Simulation summary

Rh4CuZn3 in I4/mmm, neutral Rh-on-Cu antisite, 32-atom cell, from the pure elements by SOGGA (remark: doubtful: it includes the strain energy of another functional's geometry) -> E_f 0.04 eV